{"formula": "BaEuTi2O5", "sg": "I4mm", "xc": "hybrid DFT (HSE06)", "density of states within about 0.4 eV of the Fermi energy [states/eV per atom]": 0.185, "spin polarization P close to the Fermi level [%]": 39.61, "maximum spin magnetic moment on a single atom [Bohr magnetons]": 6.886}
{"formula": "Nb2Pd9Zn", "sg": "P4/mmm", "xc": "DFT (PBEsol)", "remark": "doubtful: the average over energy may be far from the value at the Fermi level itself, and can even change the other way", "density of states within about 0.4 eV of the Fermi energy [states/eV per atom]": 0.567}
{"formula": "Ba2Si3Zn", "sg": "Fmmm", "case": "magnesium incorporated on the zinc sublattice (MgZn), 1 in every 4 substituted", "xc": "vdW-DF-cx", "density of states within about 0.4 eV of the Fermi energy [states/eV per atom]": 0.438}
{"formula": "ordered HfSe1.8Te0.2", "sg": "P3m1", "case": "antimony incorporated on the selenium sublattice (SbSe) (site 1 of 9), 1 in every 27 substituted", "xc": "rMS-RPBEl", "density of states within about 0.4 eV of the Fermi energy [states/eV per atom]": 0.205}